DFT results

Calculations on SiC (space group P3m1) ((0001) plane strained biaxially by +0.75%) with EDIP (force field) yield a strain energy E$_{s}$ of 1.830 meV atom⁻¹ and an average in-plane normal stress (+ tensile, − compressive) of 3.743 GPa.

Calculations on Ge5Si11 (space group Pm) (-1% biaxial strain in the (001) plane) with MACE-MPA-0 (machine-learned potential) yield a strain energy E$_{s}$ of 2.526 meV atom⁻¹ and an average in-plane normal stress (+ tensile, − compressive) of -1.928 GPa.

Calculations on HfWTi$_{3}$C$_{5}$ (space group R3m) ((0001) plane strained biaxially by -1.5%) with PET-OMat-S (machine-learned potential) yield a strain energy E$_{s}$ of 8.392 meV atom⁻¹ and an average in-plane normal stress (+ tensile, − compressive) of -8.447 GPa.

With PET-OMat-S (machine-learned potential), we obtain for purple plague (AuAl$_{2}$) (-1.5% [001] uniaxial strain) a strain energy E$_{s}$ of -0.059 meV atom⁻¹ and a tension-positive uniaxial stress of 0.051 GPa.

Calculations on Ti$_{2}$CuAl (space group Cmmm) ([100] axis strained by +3.6%, remaining dimensions unchanged) with PET-OMat-S (machine-learned potential) yield a strain energy E$_{s}$ of 7.614 meV atom⁻¹ and a tension-positive uniaxial stress of 4.250 GPa.

Calculations on cubic SrTiO$_{3}$ (space group Pm$\bar{3}$m) ((110) plane strained biaxially by +2.4%) with PBE yield a strain energy E$_{s}$ of 14.03 meV atom⁻¹ and an average in-plane normal stress (+ tensile, − compressive) of 7.651 GPa.

With MACE-MPA-0 (machine-learned potential), we obtain for Ba$_{2}$ZrTiO$_{6}$ (space group P4/mmm) ((001) plane strained biaxially by -1.5%) a strain energy E$_{s}$ of 6.584 meV atom⁻¹ and an average in-plane normal stress (+ tensile, − compressive) of -5.120 GPa.

Calculations on RbNaH$_{2}$O$_{2}$ (space group Pm) ((001) plane strained biaxially by +2%) with r2SCAN yield a strain energy E$_{s}$ of 1.729 meV atom⁻¹ and an average in-plane normal stress (+ tensile, − compressive) of 0.830 GPa.